Computed values

clean (0001) facet of Ru, reaction Hf(NMe2)4 → C8H23HfN4* + H* (by C-H scission; Hf(NMe2)4 = tetrakis(dimethylamido)hafnium) at a full inhibitor layer of CF3C2H4SH (bound by CF3C2H4SH → C3H4SF3* + ½ H2; 5.7 per nm²), less one molecule per cell,, lateral cell area: 1.57 nm² by r2SCAN+rVV10 (remark: an unconfirmed saddle; the reference layer relaxed to a lower form) => reacting C-H distance at the transition state 1.76 Å, reacting H-Ru distance at the transition state 1.80 Å, reacting C-Ru distance at the transition state 3.45 Å